DFT results

GeO2 (germanium dioxide) (Fdd2), (110) surface
functional: r²SCAN
surface energy: 0.68 J/m2

palladium aluminum iodide (Pd5AlI2) (I4/mmm)
functional: r²SCAN+rVV10
total magnetic moment per atom: 0.00 μB per atom